Calculations on LaPdCu2 (space group R3m) with WC yield an average DOS within approximately ±0.2 eV of the Fermi level of 0.496 states/eV per atom and a mean carrier speed at the Fermi energy of 4.223 10⁵ m/s.
Calculations on Al3CoRh2Ti3 (space group P-62m) with mBEEF yield an average DOS within approximately ±0.2 eV of the Fermi level of 0.511 states/eV per atom, a spin polarisation in the vicinity of the Fermi level of 11.12 % and a largest local magnetic moment (spin contribution) of 0.685 Bohr magnetons.
Calculations on CoNi2In3 (space group P4/mmm) with HSE yield an average DOS within approximately ±0.2 eV of the Fermi level of 0.237 states/eV per atom, a spin polarisation in the vicinity of the Fermi level of 2.43 % and a largest local magnetic moment (spin contribution) of 1.735 Bohr magnetons.
With r²SCAN, we obtain for Al3GaN3As (space group Pm) (uniaxial strain ε = +1.6% along [100]) an average DOS within approximately ±0.2 eV of the Fermi level of 0.049 states/eV per atom, a strain energy of 2.647 meV per atom and a σ (uniaxial, tension positive) of 4.048 GPa.
With SOGGA, we obtain for In2Te (space group C2/m) (-4.5% biaxial strain parallel to (001)) an average DOS within approximately ±0.2 eV of the Fermi level of 0.308 states/eV per atom and an average in-plane stress (tensile positive) of -1.616 GPa.
With HISS, we obtain for Ag5Eu (space group F-43m) an average DOS within approximately ±0.2 eV of the Fermi level of 0.399 states/eV per atom, a spin polarisation in the vicinity of the Fermi level of 30.90 % and a largest local magnetic moment (spin contribution) of 7.052 Bohr magnetons.
With LDA, we obtain for MgZn (space group Cmcm) an average DOS within approximately ±0.2 eV of the Fermi level of 0.305 states/eV per atom and a mean carrier speed at the Fermi energy of 9.981 10⁵ m/s.
Calculations on TiZrSi (space group I4/mmm) with SCAN yield an average DOS within approximately ±0.2 eV of the Fermi level of 0.917 states/eV per atom.